At the SevenNet-l3i5 (machine-learned potential) level, a neutral Au vacancy (site 3 of 5) in Ca4Au5Si3 in Cm (36-atom cell, from the pure elements) shows an energy of formation of 1.14 eV.
At the vdW-DF2 level, the V(Ge)^{0} defect in BaAg2GeS4 in I222, no. 23 (pure-element reservoirs, 32-atom supercell) (remark: doubtful: it includes the strain energy of another functional's geometry) shows an energy of formation of 3.56 eV.
According to HSE06, the Ga(i)^{0} defect in Ti3GaC in Pm-3m, no. 221 (pure-element reservoirs, 40-atom supercell) (remark: doubtful: it includes the strain energy of another functional's geometry) has an energy of formation of 4.21 eV.
At the HSE06 level, the Cu(i)^{0} defect in Ga3Al4P6As in R3m, no. 160 (pure-element reservoirs, 56-atom supercell) (remark: doubtful: it includes the strain energy of another functional's geometry) shows an energy of formation of 2.06 eV.